Within r²SCAN, cubic V3Ni20B6 [Fm-3m] is found to have a net magnetic moment μ of 0.05 Bohr magnetons per atom.
monoclinic Yb2SnNbO6 [C2/m] was studied in r²SCAN, where its net magnetic moment μ equals 0.10 Bohr magnetons per atom.
La2CoCu [P21/m] was studied in r²SCAN, where its net magnetic moment μ equals 0.00 Bohr magnetons per atom.
trigonal FeOs2O8 [P-3] was studied in r2SCAN+rVV10, where its net magnetic moment μ equals 0.18 Bohr magnetons per atom.
Within r²SCAN, orthorhombic MgScTiS4 [Imma] is found to have a net magnetic moment μ of 0.14 Bohr magnetons per atom.
Within r2SCAN+U+rVV10, Na2PbMnCl6 [R3] is found to have a net magnetic moment μ of 0.00 Bohr magnetons per atom.
Within r2SCAN+rVV10, monoclinic LiTl3Pa2Te6 [C2/m] is found to have a net magnetic moment μ of 0.00 Bohr magnetons per atom.
Within r²SCAN, trigonal Sc3SnCN [P-3m1] is found to have a net magnetic moment μ of 0.03 Bohr magnetons per atom.